{"compound": "GeSiO4", "space_group": "P21/c", "system": "(010) surface, 4.3 Å film", "method": "vdW-DF-cx", "theoretical band gap [eV]": 3.2}
{"compound": "Ni₆AlBi", "space_group": "P4/mmm", "system": "neutral v_Al, 32-atom cell, from the pure elements", "method": "PET-OMat-S (machine-learned potential)", "formation energy [eV]": 3.6}
{"compound": "Sc₄CdPb (112̄0) surface", "space_group": "P6̄m2", "system": "10.0 Å film", "method": "GGA-PBE", "remark": "doubtful: it includes the strain energy of another functional's geometry", "surface energy [J/m²]": 1.1}
{"compound": "MgGeNP", "space_group": "P3m1", "method": "GGA-PBEsol", "static dielectric constant": 11}
{"compound": "rhombohedral V₂O₃", "system": "neutral Va_V, 40-atom cell", "method": "GGA-PBEsol", "mean outward shift of the defect site's first shell of neighbours [Å]": 0.104, "largest shift of a host atom [Å]": 0.134}
{"compound": "CsOs₂O₆", "space_group": "I4₁/amd", "system": "neutral v_Cs, 36-atom cell, from the pure elements", "method": "GGA-PBE", "remark": "doubtful: it includes the strain energy of another functional's geometry", "formation energy [eV]": 3.9}
{"compound": "tetragonal WSi2", "space_group": "I4/mmm", "system": "(110) surface, 6.8 Å film", "method": "GGA-PBEsol", "work function [eV]": 4.4, "expt.": "WSi2 (I4/mmm): work function = 4.62 eV"}
{"compound": "NiCuAl₂", "space_group": "P4/mmm", "method": "GGA-PBE", "density of states within about 0.2 eV of the Fermi level [states/eV per atom]": 0.232, "shear modulus (Hill average) [GPa]": 61.05, "Young's modulus (Hill average) [GPa]": 159.5, "elastic constant C11 [GPa]": 175.5, "elastic constant C12 [GPa]": 119.9, "elastic constant C13 [GPa]": 119.1}
{"compound": "MnCoB", "space_group": "Fmmm", "method": "GGA-PBEsol", "net magnetic moment [μB per atom]": 0.7}
{"compound": "1T-CrTe₂", "system": "sheet, 2 layers", "method": "RPBE", "theoretical band gap [eV]": 0.0}
{"compound": "FeSbO4", "space_group": "I41md", "system": "(110) surface, 7.1 Å film", "method": "GGA-PBE", "surface energy [J/m²]": 0.7}
{"compound": "SnSi₃ (100) surface", "space_group": "Pmma", "system": "7.9 Å film, hydrogen-capped", "method": "revPBE", "theoretical band gap [eV]": 1.1}
{"compound": "Mo₃ReS₈", "space_group": "Pmm2", "method": "r2SCAN+D3(BJ)", "remark": "doubtful: the average over energy may be far from the value at the Fermi level itself, and can even change the other way", "density of states within about 0.4 eV of the Fermi level [states/eV per atom]": 0.255}
{"compound": "W₃Se₄S₂", "system": "sheet", "method": "LDA", "theoretical band gap [eV]": 1.7}
{"compound": "Mn₂Fe₃", "system": "(001) film, about 13 Å thick ({310} on the underlying cubic axes), with Co for the outermost Mn", "method": "r²SCAN", "density of states within about 0.2 eV of the Fermi level [states/eV per atom]": 0.826, "spin polarisation near the Fermi level [%]": 13.34, "largest spin moment on one atom [μB]": 2.975}
{"compound": "Ta₂NbGe₆ (001) surface", "space_group": "C222", "system": "20.4 Å film", "method": "GGA-PBE", "mean distance to the nearest neighbour [Å]": 2.640, "distance between the film's outermost nuclei [Å]": 18.63, "shortest distance between two atoms [Å]": 2.566}